crystal	space group	system	functional	remark	energy of formation [eV]
Ti2CoAl2	I4mm	neutral Ti-on-Co antisite, 25-atom cell, from the pure elements	WC	doubtful: it includes the strain energy of another functional's geometry	1.77
tetragonal Ir₂Ti₂La	#139	neutral Ti monovacancy (V(Ti)), 25-atom simulation cell, with respect to the elemental phases	BEEF-vdW	doubtful: it includes the strain energy of another functional's geometry	2.62
monoclinic ordered Ba₀.₅Ca₀.₅N₂	#5	neutral Ca interstitial (Caᵢ), 24-atom simulation cell, with respect to the elemental phases	r2SCAN+SOC	doubtful: it includes the strain energy of another functional's geometry	2.45
monoclinic La₂Cl₅At	#6	neutral Cl antisite on the At site (Cl(At)), 32-atom simulation cell, with respect to the elemental phases	LDA	doubtful: it includes the strain energy of another functional's geometry	-1.24
tetragonal Pd₆PtRh	#123	neutral Pd monovacancy (V(Pd)) (next to 8 Pd and 4 Pt), 32-atom simulation cell, with respect to the elemental phases	PBEsol	-	1.48
orthorhombic ordered PbSe₀.₇₅Te₀.₂₅	#65	neutral Pb interstitial (Pbᵢ), 32-atom simulation cell, with respect to the elemental phases	r2SCAN	-	2.40
orthorhombic Ga₆As₅Sb	#25	neutral As monovacancy (V(As)) (site 2 of 3), 24-atom simulation cell, with respect to the elemental phases	HSE06	doubtful: it includes the strain energy of another functional's geometry	3.54
tetragonal PdPtSc₂	#123	neutral Pd antisite on the Pt site (Pd(Pt)), 32-atom simulation cell, with respect to the elemental phases	PBEsol	-	0.65
Nb3Mo	Fm-3m	neutral Mo vacancy, 32-atom cell, Mo-rich	r2SCAN	-	3.49
orthorhombic Sn₄MnMg	#69	neutral Mn interstitial (Mnᵢ), 24-atom simulation cell, with respect to the elemental phases	MACE-MPA-0 (machine-learned potential)	-	0.73
Fr2ScTlBr6	Fm-3m	neutral Tl interstitial, 30-atom cell, from the pure elements	r2SCAN	-	2.08
tetragonal Zn₂Pd₈Se	#123	neutral Se monovacancy (V(Se)), 44-atom simulation cell, with respect to the elemental phases	r2SCAN+D3(BJ)-ATM	-	2.72
monoclinic MoZr₄HfN₆	#6	neutral N monovacancy (V(N)) (next to 1 Hf and 5 Zr), 24-atom simulation cell, with respect to the elemental phases	PBEsol	-	3.48
triclinic Ga₄Ca	#2	neutral Ga monovacancy (V(Ga)) (site 2 of 2), supercell size: 25 atoms, chemical potential limit: Ga-rich	HSE06	doubtful: it includes the strain energy of another functional's geometry	0.79
triclinic Ni₄Ta₅P₄	#2	neutral Ta monovacancy (V(Ta)) (11-fold site), 26-atom simulation cell, with respect to the elemental phases	mBEEF	doubtful: it includes the strain energy of another functional's geometry	2.12
BaMgZn2Al2	P-3m1	neutral Zn interstitial, 24-atom cell, from the pure elements	AM05	doubtful: it includes the strain energy of another functional's geometry	0.58